Computed values

harmonic transition-state theory on optB88-vdW//rev-vdW-DF2 predicts that the reaction IrO(Cp)* → IrO* + (Cp)* on Ir(100) (remark: the same calculation in rev-vdW-DF2 missed its lab check on barriers; an adsorbate's ring lies on the surface, and has nearly left its metal) has a log10 kf(200 °C) in s⁻¹ of 10.0, a log10 kf(300 °C) in s⁻¹ of 10.6 and a log10 kf(400 °C) in s⁻¹ of 10.9.